Calculations on the reaction [C5H4N]* + HfCp2Me2 → Me* + [C5H4N]Hf(C5H5)2Me* (HfCp2Me2 = bis(cyclopentadienyl)dimethylhafnium) at a full inhibitor layer of pyridine (bound by pyridine → C5H4N* + ½ H2; 4.7 per nm²) on pristine W(110) (1.48 nm² cell) with optB88-vdW//r²SCAN+rVV10 (remark: not checked against measurements; a higher saddle may lie on the way; from a constrained structure, not a true saddle) yield a transition-state energy (relative to the separated reactants) of 2.07 eV and an activation barrier (from the adsorbed state) of 2.89 eV.